Q: What does vdW-DF2 give for TiBr4 on Ir(111) precovered with 0.25 ML O in fcc sites, (2×2) cell (adsorbed as the whole molecule, 0.98 per square nanometre) (remark: not checked against measurements; at best metastable, as a reacted form is lower in r2SCAN+rVV10; a bond of the surface opens)?
A: The E_ad (negative values indicate attraction to the surface) is -1.60 eV.

Task: estimate the B2GP-PLYP-D3(BJ)//ωB97X-D3(BJ) result for the gas-phase dissociative electron attachment e⁻ + AsCl2(NEt2) → AsCl2 + NEt2⁻ (remark: not checked against measurements).
Answer: thermodynamic threshold (T = 0 K) 1.92 eV

Q: What does PBEsol on HSE06 geometries give for the model's 2 O atoms bonded to two Al in the amorphous Al2O3 in a stack of amorphous Si3N4 with an amorphous Al2O3 overlayer (remark: atoms' shifts narrowly missed their lab check; one small model of the interface)?
A: The average initial-state O 1s core-level shift relative to the mean binding energy inside the amorphous Al2O3 is -1.40 eV, the lowest initial-state shift ΔE_B of the O 1s level relative to its mean in the interior of the amorphous Al2O3 is -1.43 eV and the maximum initial-state O 1s binding energy minus the corresponding average inside the amorphous Al2O3 is -1.37 eV.

Task: estimate the B2GP-PLYP-D3(BJ)//ωB97X-D3(BJ) result for the electron-attachment-induced fragmentation of vapor-phase Mo(SiH3)F5 into Mo(SiH3)F4⁻ and neutral F (remark: not checked against measurements).
Answer: thermodynamic threshold (T = 0 K) 0.29 eV

Task: estimate the PBEsol result for the band of the antisymmetric Si-C stretch of CH3 bonded to Si (mixed with the rock of CH3 bonded to Si; skeletal bend at Si bonded to two C, N and O; one mode per cell) at the reacting site after the step O-H* + SiMe2(NMe2)2 → O-SiMe2(NMe2)* + HNMe2 on Q³ α-cristobalite SiO2(101) surface (4.9 SiOH nm⁻²) (in-plane cell area of 1.6 nm²) (remark: not checked against measurements; the product may have lower forms).
Answer: absolute IR intensity A per cell (E-field perpendicular to the surface) 6.2 km/mol

Task: estimate the LDA result for hexagonal wurtzite Al0.67Sc0.33N with a cation-site Be fraction of 8.33% and an anion-site O fraction of 8.33% (zero pressure, one Al28Sc16Be4N44O4 SQS, single-domain state) (remark: not checked against measurements).
Answer: piezoelectric coefficient e31 0.18 C/m², piezoelectric coefficient e15 0.25 C/m² and substrate-clamped piezoelectric coefficient (e31,f) -2.35 C/m²

Q: What does LDA + Landauer transport give for Mo at the Σ5 [001] symmetric tilt grain boundary with (310) boundary plane in fcc Cu (sitting substitutionally on Cu positions, solute excess counted as 4.95 solute atoms per nm²) (remark: the same calculation in r2SCAN missed its lab check on pure metals' clean boundaries; what a magnetic solute adds depends strongly on the functional; the functionals differ on the solute's moment; may not be converged; its magnetic state is unsure)?
A: The AR_↑ is 1.78 fΩ m² and the spin-down RA product is 1.78 fΩ m².

Task: estimate the CCSD(T)//ωB97X-D3(BJ) result for the gas-phase dissociative ionization e⁻ + Si2Me6 → SiMe3⁺ + SiMe3 + 2 e⁻ (remark: not checked against measurements).
Answer: thermodynamic threshold (T = 0 K) 9.70 eV

Q: What does r2SCAN+rVV10 give for Gd-doped tetragonal (P42/nmc) ZrO2 with Gd on 6.25% of cation sites and compensating vacancies on 1.56% of O sites (epitaxially strained to the (111) plane of the polar phase at -2% biaxial strain, in its own lowest-energy orientation, single Zr30Gd2O63 SQS) (remark: this method missed its lab check)?
A: The average low-frequency dielectric constant at constant strain is 35.9, the zero-frequency out-of-plane permittivity, strain-clamped, with the fourfold axis roughly 55° from the film normal is 41.9, the minimum principal static dielectric constant (clamped, constant strain) is 20.6, the second-largest principal static permittivity at constant strain is 36.7 and the maximum principal static dielectric constant, strain-clamped is 50.5.

Q: What does RPBE ΔSCF on r2SCAN+rVV10 geometries give for a Cl atom (bonded to 3 Ru of the surface) of the adsorbed product of the step WCl5 → WCl4* + Cl* on pristine ruthenium (0001) substrate (adsorption density 0.99 nm⁻²) (remark: its lab check passed, but had no case like this; the product may have lower forms)?
A: The Cl 2p3/2 binding energy (referenced to the Fermi level, calibrated to one measured line) is 198.91 eV.

Task: estimate the HSE06-D3(BJ)//r2SCAN+rVV10 result for the etch reaction AlF3(s) + HCOOH(g) → AlF2(HCOO)(g) + HF(g) of bulk AlF3 (R-3c) (remark: only r2SCAN+rVV10 has a lab check's verdict).
Answer: energy change of the overall reaction per etched atom 2.79 eV

Task: estimate the r2SCAN result for an O atom (bonded to 3 In and 1 Zn; 2.71 Å from the defect) at an O vacancy holding one H (charge +1; as H on metal; the missing O was bonded to 2 In and 1 Zn; nearest metals In at 1.7 Å, In at 2.4 Å, Ga at 3.1 Å, Zn at 3.3 Å and In at 3.6 Å) in low-density a-InGaZnO4 (ρ = 4.75 g/cm³) (remark: such values missed their lab check; a learned potential made the glass).
Answer: NQCC C_Q for ¹⁷O -2.11 MHz and electric field gradient asymmetry parameter 0.60